First-principles data

Compound	Method	Remark	Enthalpy of activation at 298 K (one step) [kJ/mol]	Δ‡S (one step, 298 K, 1 bar) [J/(mol K)]
the gas-phase reaction CrO2(OiPr)2 → CrO2(OH)(OiPr) + propene	PBE0-D3(BJ)	not checked against measurements	214.4	12